## Ru2CuSn (space group No. 6)
r²SCAN results
E_f: 0.0 eV atom⁻¹

## LaAl3Te6 (space group No. 130)
r²SCAN+rVV10 results
E_f: -0.9 eV atom⁻¹

## CuAuGeSe3 (space group No. 2)
r²SCAN+rVV10 results
E_f: -0.2 eV atom⁻¹

## ZnI2 (space group No. 122)
r²SCAN results
E_f: -0.7 eV atom⁻¹
measured: ZnI2 (I41/acd): formation enthalpy = -208 kJ/mol (298 K)

## Mn3Te4 (space group No. 227)
r²SCAN results
E_f: -0.5 eV atom⁻¹

## TiWO5 (space group No. 9)
r²SCAN+rVV10 results
E_f: -2.7 eV atom⁻¹

## Mo2PN4 (space group No. 166)
r²SCAN+rVV10 results
E_f: -0.6 eV atom⁻¹

## ZnTaN2 (space group No. 11)
r²SCAN results
E_f: -0.8 eV atom⁻¹

## Ag2Cu2O2(SeO3) (space group No. 2)
r²SCAN+rVV10 results
E_f: -0.6 eV atom⁻¹

## GeIrO3 (space group No. 164)
r²SCAN results
E_f: -1.0 eV atom⁻¹

## FeRuIr (space group No. 156)
r²SCAN results
E_f: 0.0 eV atom⁻¹

## SrNi4Si (space group No. 51)
r²SCAN results
E_f: -0.3 eV atom⁻¹